Computed values

Within SevenNet-0 (machine-learned potential), a neutral oxygen-site vacancy (next to 4 Cu) in Cu5ZnO8 (space group F-43m) (28-atom cell, from the pure elements) is found to have a formation energy E_f of 0.31 eV. A neutral tellurium-site vacancy in WSeTe (space group Pmmn) (24-atom cell, from the pure elements) was studied in r²SCAN (remark: doubtful: it includes the strain energy of another functional's geometry), where its formation energy E_f equals 2.70 eV.